- Sc2PtAg (P4/mmm, tetragonal): PET-OMat-S (machine-learned potential) heat of formation -0.8 eV per atom
- CaZnSi2 (R-3m, rhombohedral): PBEsol heat of formation -0.1 eV per atom